First-principles data

Calculations on gaseous Hf(GeH3)Cl3 (name: trichloro(germyl)hafnium) with binary-encounter-Bethe (BEB) theory on G0W0 levels//ωB97X-D3(BJ) (remark: not checked against measurements) yield a maximum total ionisation cross section by electron impact of 19.0 Å² and an electron energy at the ionization cross section maximum of 65 eV.
With RPBE//rev-vdW-DF2, we obtain for SiH2CH3 adsorbed on the Co/Si-terminated (100) surface of CoSi at an acetylacetonate precoverage of 2.6 nm⁻² (1.56 nm² cell, acac: acetylacetonate) (remark: the same calculation in rev-vdW-DF2 missed its lab check on clean surfaces; the clean surface's cell may differ in width) a ΔE_ads relative to the clean surface (positive = weaker adsorption) of 1.38 eV.
Calculations on the band of the rock of SiH2 bonded to C and Si (mixed with the motion of the slab's own bonds; Si-Si stretch of SiH2 bonded to C and Si; one mode per cell) at the reacting site after the step SiH3CH3(g) → SiH2CH3* + H* (at the two atoms of one dimer (bare Si and bare Si)) on clean 2×1-reconstructed Si0.5Ge0.5(001) surface (cell covering 2.5 square nanometres) with r²SCAN+rVV10 (remark: the product may have lower forms) yield a band composition (share of the assigned motion) of 49 %.
With ωB97M-V/C-PCM//B3LYP-D4, we obtain for the cleavage by aqueous HF of the Si–N bond of SiF2-NH in cyclic SiF2NH(SiH2NH), a cluster model for silicon nitride (3 added explicit waters, c(etchant) = 1 mol/L, along the associative path) (remark: this method missed its lab check; the change with temperature is unreliable; ωB97M-V's Si-N barriers are far below those from measured etch rates) a log10 of the reaction rate per bond in 1/s from the Eyring equation at 80 °C with 1 M etchant of 6.0.
Calculations on H3O⁺-assisted hydrolysis of NbO(OH)2–ONbO(OH)2 (a cluster mimicking Nb2O5) at the Nb–O bond in water (hydrolysis reaction, 3 additional explicit waters, etchant concentration 1 mol/L) with r²SCAN-D4/SMD//B3LYP-D4 (remark: this method missed its lab check; the change with temperature is unreliable; the metal has fewer neighbors than in many solids, so may react far more easily than its film; the metal may hold too few waters; ωB97M-V's barriers on metals are below measured ones; forms with a further bridge, which can be much lower, were left out) yield a log10 of the reaction rate per bond in 1/s from the Eyring equation at 80 °C with 1 M etchant of 8.6 and a log10 of the reaction rate per bond in 1/s from the Eyring equation at 160 °C with 1 M etchant of 8.5.
Calculations on H_i in a-Al-Sn-Zn-O (Al:Sn:Zn = 1:2:4) (sample of 12 electron-trapping sites, Fermi energy at the conduction band edge) with hybrid DFT (HSE06) (remark: a learned potential made the glass; not checked against measurements) yield a percentage of sites with q = +1 as the lowest-energy charge state of 83 % and a percentage of sites with q = -1 as the lowest-energy charge state of 17 %.
Calculations on the Co(0001) step in which surface-bound Zn(Me-amd) splits into Zn* and Me-amd* (Me-amd: N,N'-dimethylacetamidinate) with harmonic transition-state theory on rev-vdW-DF2 (remark: this method missed its lab check on barriers; the saddle has no imaginary mode on a rigid slab) yield a base-10 logarithm of the forward reaction rate constant in s⁻¹ at 200 °C of 11.5, a base-10 logarithm of the forward reaction rate constant in s⁻¹ at 300 °C of 11.5, a base-10 logarithm of the forward reaction rate constant in s⁻¹ at 400 °C of 11.5 and a log10 of the reverse rate constant in s⁻¹ at 300 °C, per site at unit coverages of 7.3.
Calculations on an O atom (bonded to 2 Ga and 1 Zn at 1.80 to 1.96 Å) in amorphous InGaZnO_x (In/Ga/Zn molar ratio 2/3/1) (undefected host, quenched structure no. 7) with DFT (r2SCAN) (remark: such values missed their lab check; a learned potential made the glass) yield a ¹⁷O quadrupolar coupling constant C_Q of 4.99 MHz and an electric field gradient asymmetry parameter of 0.54.
Calculations on the etch step (*Si)3Si(OH) + H2O(g) + NH3(g) → (*Si)2Si(OH)2 + *SiH + NH3(g) (H2O breaking the Si-Si back bond, with NH3 as the proton's relay) on Si(111) surface with each topmost Si atom bonded to one H atom (computational cell spanning 1.15 nm² in the surface plane) with HSE06-D3(BJ)//r²SCAN+rVV10 with a CCSD(T) cluster correction (remark: r2SCAN+rVV10 missed its lab check on barriers; a higher saddle may lie on the way; the saddle covers only part of the step) yield an E_a (from the adsorbed state) of 2.40 eV, a transition state energy E_TS referenced to the free reactants of 1.53 eV and a reverse activation energy relative to the adsorbed products of 1.82 eV.
With G0W0@ωB97X-D3(BJ)//ωB97X-D3(BJ), we obtain for gaseous MoSCl3 (name: trichlorosulfidomolybdenum) (remark: not checked against measurements) an ionization energy of occupied level 13, counted from the highest, degenerate levels grouped of 25.1 eV.
Calculations on the (P_{Si} + Ga_{Si}) complex in α-quartz SiO2 (lowest-energy configuration for each charge state) with HSEsol (remark: not checked against measurements) yield a (+/0) level relative to the valence band maximum of 0.43 eV, a linear pressure coefficient of ε(+1/0) − E_VBM of 11 meV/GPa and a pressure coefficient of E_C − ε(+1/0) of 93 meV/GPa.
Calculations on Hf0.5Zr0.5O2:(Sr,W) in the polar Pca2₁ phase, on 3.12% and 3.12% of cation sites respectively (unstressed, disorder represented by a single Hf15Zr15SrWO64 quasirandom cell) with DFT (LDA) (remark: not checked against measurements) yield a theoretical E_gap (counting any defect levels) of 2.45 eV.